Q: What does HSE06@PBE give for O$_{2}$SnSr [P4mm, no. 99]?
A: The theoretical smallest direct gap is 1.899 eV.

Task: estimate the WC result for BaSrHfTiO6 [Pmmm] (-3% uniaxial strain along [001], other dimensions held).
Answer: theoretical smallest direct gap 2.376 eV